DFT results

formula, space group, system, functional, remark, result
Mg2CdSe3 (magnesium cadmium selenide), Cc, -, r2SCAN+rVV10, -, phonon free energy at 50 K 31 meV per atom; phonon free energy at 100 K 26 meV per atom; phonon free energy at 200 K 4 meV per atom; phonon free energy at 298 K -28 meV per atom; phonon free energy at 600 K -169 meV per atom; phonon free energy at 1000 K -415 meV per atom
SrCaZnBi2 intermetallic, Cmc21, n-type carriers, r2SCAN + spin-orbit coupling, "The undoped crystal's own electrons and holes change the coefficient by 10 μV/K or more up to 10¹⁹ per cm³ at 300 K, up to 10²⁰ at 600 K and up to 10²⁰ at 900 K, and the second set's often at heavier doping and lower temperature too. Those values hang on the overlap, and on giving electrons and holes the same relaxation time. r2SCAN can close a real gap. HSE06 gives these bands no gap", maximum S²σ/τ at 300 K 3.1 ×10¹⁰ W/(m K² s); maximum S²σ/τ at 600 K 10 ×10¹⁰ W/(m K² s); maximum S²σ/τ at 900 K 18 ×10¹⁰ W/(m K² s)
BaSn2O2(OH)2, P21/m, n-type carriers, r2SCAN + spin-orbit coupling, -, "Seebeck coefficient (1e+18 cm⁻³ doping, 300 K) -530 μV K⁻¹; Seebeck coefficient (1e+19 cm⁻³ doping, 300 K) -334 μV K⁻¹; Seebeck coefficient (1e+20 cm⁻³ doping, 300 K) -154 μV K⁻¹; Seebeck coefficient (1e+21 cm⁻³ doping, 300 K) -47 μV K⁻¹"
indium antimonate, P21/c, -, r2SCAN + spin-orbit coupling, -, "undoped Seebeck coefficient along the best-conducting direction at 900 K -779 μV K⁻¹; thermopower S at 900 K (undoped, direction of second-highest electrical conductivity) -744 μV K⁻¹; intrinsic thermopower along the third most conductive direction at 900 K -851 μV K⁻¹"
Rb2SnAs2 (rubidium tin arsenide), Ibam, at 300 K, r2SCAN+rVV10, -, phonon frequency below which 50% of the heat is carried for a grain size of 100 nm 35 cm^-1; phonon frequency below which 90% of the heat is carried for a grain size of 100 nm 191 cm^-1
Ba5Re3O15Cl, P63cm, -, DFT-r2SCAN, -, mean polar LO phonon energy 38 meV
high-temperature monoclinic bismuth phosphate, -, free holes, HSE06 + spin-orbit coupling, -, maximum S²σ/τ at 300 K 10 ×10¹⁰ W/(m K² s); maximum S²σ/τ at 600 K 35 ×10¹⁰ W/(m K² s); maximum S²σ/τ at 900 K 64 ×10¹⁰ W/(m K² s)
Si2Te, Cmcm, n-type carriers, HSE06 + spin-orbit coupling, -, maximum S²σ/τ at 300 K 12 ×10¹⁰ W/(m K² s); maximum S²σ/τ at 600 K 37 ×10¹⁰ W/(m K² s); maximum S²σ/τ at 900 K 70 ×10¹⁰ W/(m K² s)